DFT results

3C-SiC crystal (F-43m) with 1.5×10²¹ nitrogen atoms per cubic centimeter incorporated on 3.12% of its silicon sites, periodic array of neutral dopants, at the undoped r2SCAN lattice, site symmetry 3m, no spin-orbit coupling by TASK on r²SCAN geometries (remark: not checked against measurements; the valence band edge is ill-defined) → theoretical mean energy of the in-gap dopant band (majority spin, VBM = 0) 1.09 eV, theoretical bottom of the majority-spin impurity band in the band gap, measured from the valence band maximum 0.83 eV, theoretical upper edge of the majority-spin impurity band in the gap, measured from the valence band maximum 1.23 eV, occupation of the spin-up (majority) impurity band in the bandgap 100 %, N contribution to the majority-spin impurity band in the band gap 34 %, proportion of the impurity-induced majority-spin gap states on the nitrogen atom's nearest neighbours 33 %
3C-SiC (F-43m) with N on 0.926% of the Si sites (4.5×10²⁰ cm⁻³), periodic array of neutral dopants, at the undoped r2SCAN lattice, site symmetry 3m, no spin-orbit coupling by LAK on r²SCAN geometries (remark: not checked against measurements) → theoretical mean energy of the in-gap dopant band (majority spin, VBM = 0) 1.11 eV, theoretical bottom of the majority-spin impurity band in the band gap, measured from the valence band maximum 1.06 eV, theoretical upper edge of the majority-spin impurity band in the gap, measured from the valence band maximum 1.12 eV, occupation of the spin-up (majority) impurity band in the bandgap 100 %, N contribution to the majority-spin impurity band in the band gap 36 %, proportion of the impurity-induced majority-spin gap states on the nitrogen atom's nearest neighbours 33 %